CH2* + O* -> CH* + OH* on Cu (111) by rev-vdW-DF2 (remark: not checked against measurements) => ΔEr (each adsorbed species calculated separately) -0.15 eV
polar o-phase (Pca21) ZrO2 (011) film with 8 layers of metal ions and vacuum on both sides, bulk P along [001], H2O surface density of 4 per 38 Å² on each of the two faces by r2SCAN+rVV10 (remark: not checked against measurements) => out-of-plane distance between metal-ion layers 7 and 8, numbered from the positively poled face 1.797 Å
amorphous In-Zn oxide (In:Zn = 1:3), O atom (bonded to 1 In and 3 Zn; 2.70 Å from the defect) at interstitial H (charge -1; as a hydroxyl; nearest metals Zn at 2.0 Å, Zn at 2.2 Å, Zn at 2.6 Å, In at 2.6 Å and Zn at 2.7 Å) by DFT (r2SCAN) (remark: such values missed their lab check; a learned potential made the glass; it may ionize in a larger cell; metals trap two of the electrons, and in HSE06 such forms are almost never as stable as charge +1) => ¹⁷O QCC (C_Q) 1.61 MHz, EFG tensor asymmetry 0.60
OH-terminated m-HfO2(-111) (terminal OH: 2.3 nm⁻², bridging OH: 2.3 nm⁻²), surface Hf atom (bonded to 6 O, and to Cl of the adsorbate; 1.6 Å below the adsorbate-free surface's top heavy atom; one of 2 alike) beside intact adsorbed HfCl4, surface coverage 0.76 nm⁻² by r2SCAN ΔSCF on r2SCAN+rVV10 geometries (remark: its lab check passed, but had no case like this; partly dissociated, with a bond stretched by over 18%; at best metastable, as a reacted form is lower; a bond of the surface opens; less sure for a transition metal in a compound) => EB(Hf 4f7/2) − EB(substrate Hf 4f7/2) 0.18 eV, Hf 4f7/2 CLS in the initial-state approximation, relative to the substrate peak 0.12 eV, relaxation contribution to the Hf 4f7/2 chemical shift with respect to the substrate peak 0.06 eV
reaction NiCp(NO)* → Ni(cyclo[CCHCHCHCH])(NO)* + H* on Ni(111) by harmonic transition-state theory on rev-vdW-DF2 (remark: this method missed its lab check on barriers) => log10(kf/s⁻¹) at 200 °C 6.3, log10(kf/s⁻¹) at 300 °C 7.5, log10(kf/s⁻¹) at 400 °C 8.3, log10 of the reactive sticking coefficient at 300 °C 0.0
a 3-atom Sn cluster on W(110), lowest form found, unreacted with the surface by RPBE (remark: the same calculation in r2SCAN+rVV10 missed its lab check) => energy gain per atom on clustering of isolated adatoms (positive if clustering is favorable) 0.12 eV, reaction energy for cluster(N) → cluster(N−1) + isolated adatom, all adsorbed 0.15 eV, binding energy per atom relative to free atoms (positive = bound) 4.00 eV
tetragonal BaTiO3 in P4mm, Y on Ti's site by r2SCAN with HSE06 band edges + a polaron self-interaction correction (remark: the perfect host is probably unstable at 0 K; this method missed its lab check on levels) => E_ZPL (electron capture, initial charge 0) 2.95 eV, relaxation energy E_rel (electron capture, initial charge 0) 0.84 eV, average phonon energy for electron capture in charge state 0 58 meV, lower-bound estimate of the Huang–Rhys parameter S for electron trapping in charge state 0 14.5, classical NMP barrier (e⁻ capture, initial charge state 0) 1.33 eV, PL FWHM (300 K, electron capture, initial charge 0) 0.58 eV
bare Si(100), with buckled dimers (p(2×2)), S atom (in CH3S; bonded to C, and to Si of the surface) of reacted MeSH (split into CH3S (on Si) and H (on Si)), coverage 0.85 per nm² by r2SCAN+rVV10 (remark: other products may be lower) => r(S-C) 1.82 Å, S–Si bond length to the surface 2.13 Å, height h above the top non-H atom of the adsorbate-free slab 1.8 Å